First-principles data

| Formula | Symmetry | Theory | R at λ = 450 nm [%] | R at λ = 550 nm [%] | R at λ = 633 nm [%] | R at λ = 650 nm [%] |
|---|---|---|---|---|---|---|
| O2Zr3 | R-3c, no. 167 | r2SCAN | 46 | 48 | 53 | 54 |
| Ge2NiSrZn | I-4m2, no. 119 | r2SCAN | 52 | 45 | 39 | 37 |
| WPdPt14 | P4/mmm | r2SCAN | 73 | 74 | 77 | 77 |
| Cd3OsSc4 | P4/mmm, no. 123 | r2SCAN | 45 | 47 | 47 | 47 |
| BNi2Pd | Cmcm, no. 63 | r2SCAN | 51 | 61 | 64 | 65 |
| Ca2MgSe4Y | P2/m, no. 10 | r2SCAN | 14 | 11 | 8 | 7 |
| Ga2InSn4 | Cmmm, no. 65 | r2SCAN | 85 | 84 | 84 | 84 |
| NbNiRu | Amm2, no. 38 | r2SCAN | 63 | 63 | 65 | 65 |
| Ag2Ca2Mg3 | C2/m, no. 12 | r2SCAN | 73 | 77 | 76 | 77 |
| C6LaY2 | C2/m, no. 12 | r2SCAN | 39 | 81 | 89 | 90 |
| AsTe2Y3 | C2/m, no. 12 | r²SCAN+rVV10 | 23 | 21 | 16 | 17 |
| Pd7ScTe2 | I4/mmm, no. 139 | r2SCAN | 52 | 58 | 59 | 59 |